Computed values

Calculations on the H₃PO₄-assisted Si(NHSiH₃)₂(NH₂)-NH₂ + H2O reaction (aqueous Si–N cleavage, silicon nitride cluster model) (3 further explicit waters, etchant at 1 mol/L, associative path) with r²SCAN-D4/SMD//B3LYP-D4 (remark: this method missed its lab check; ωB97M-V's Si-N barriers are far below those from measured etch rates) yield a Gibbs energy barrier at 25 °C (largest rise from the reactants or any minimum reached first, even off the path) of 67.5 kJ/mol and a log10 of the Eyring rate per bond in s⁻¹ (25 °C, 1 mol/L of etchant) of 1.0.
Calculations on the aqueous cleavage of the Si-O bond of Si(CH3)3-OSiH3 (a cluster model of a low-k organosilicate) by acetic acid (3 further explicit waters, etchant at 1 mol/L, associative path) with ωB97M-V/SMD//B3LYP-D4 (remark: this method missed its lab check) yield a Gibbs energy barrier at 25 °C (largest rise from the reactants or any minimum reached first) of 115.3 kJ/mol, a log10 of the Eyring rate per bond in s⁻¹ (25 °C, 1 mol/L of etchant) of -7.4 and a log10 of the second-order Eyring rate constant per bond in L mol⁻¹ s⁻¹ (25 °C, dilute limit) of -7.4.
With ωB97M-V/C-PCM//B3LYP-D4, we obtain for the aqueous cleavage of the Si-Si bond of SiH-Si at a corner of a ten-atom cage cut from silicon and capped with H, as on a (111) face (a cluster model of silicon) by water (3 further explicit waters, in pure water, associative path) (remark: this method missed its lab check) a Gibbs energy barrier at 25 °C (largest rise from the reactants or any minimum reached first) of 151.5 kJ/mol and a log10 of the Eyring rate per bond in s⁻¹ (25 °C, in pure water) of -13.8.
Calculations on F⁻-mediated splitting of GeH(GeH₃)₂-SiH₃ (SiGe model cluster) at its Ge–Si bond under aqueous conditions (3 further explicit waters, etchant at 1 mol/L, an alternative to the lowest path found, direct path with no adduct) with ωB97M-V/SMD//B3LYP-D4 (remark: this method missed its lab check; rough, as a constrained structure stands in for a saddle; ωB97M-V's barriers for Ge and SiGe are far above those from measured etch rates) yield a Gibbs energy barrier at 25 °C (largest rise from the reactants or any minimum reached first) of 182.0 kJ/mol.
With PBE0-D3(BJ)/SMD//B3LYP-D4, we obtain for the aqueous cleavage of the Si-N bond of Si(CH3)(OH)2-NHSiH3 (a cluster model of SiCN) by F⁻ (3 further explicit waters, etchant at 1 mol/L, associative path) (remark: this method missed its lab check; ωB97M-V's Si-N barriers are far below those from measured etch rates) a Gibbs energy barrier at 25 °C (largest rise from the reactants or any minimum reached first) of 74.8 kJ/mol and a log10 of the Eyring rate per bond in s⁻¹ (25 °C, 1 mol/L of etchant) of -0.3.
With ωB97M-V/SMD//B3LYP-D4, we obtain for water attack on SiH₂(SiH₃)-H (a cluster analogue of silicon) with Si–H bond rupture in aqueous media (3 further explicit waters, in pure water, direct path with no adduct) (remark: this method missed its lab check) a Gibbs energy barrier at 25 °C (largest rise from the reactants or any minimum reached first) of 129.6 kJ/mol and a log10 of the Eyring rate per bond in s⁻¹ (25 °C, in pure water) of -9.9.
Calculations on the aqueous cleavage of the Si-H bond of SiH(GeH3)2-H (a cluster model of SiGe) by HF (3 further explicit waters, etchant at 1 mol/L, associative path) with ωB97M-V/SMD//B3LYP-D4 (remark: this method missed its lab check) yield a Gibbs energy barrier at 25 °C (largest rise from the reactants or any minimum reached first) of 86.8 kJ/mol, a log10 of the Eyring rate per bond in s⁻¹ (25 °C, 1 mol/L of etchant) of -2.4 and a log10 of the second-order Eyring rate constant per bond in L mol⁻¹ s⁻¹ (25 °C, dilute limit) of -2.4.
Calculations on the aqueous SiH(SiH₃)₂–Cl + H₃O⁺ acid hydrolysis reaction (Si–Cl cleavage, cluster model of Si following a halogen etch) (3 further explicit waters, etchant at 1 mol/L, direct path with no adduct) with r²SCAN-D4/SMD//B3LYP-D4 (remark: this method missed its lab check; probably too high, as the hydronium must stay beside the bond) yield a Gibbs energy barrier at 25 °C (largest rise from the reactants or any minimum reached first) of 105.4 kJ/mol and a log10 of the Eyring rate per bond in s⁻¹ (25 °C, 1 mol/L of etchant) of -5.7.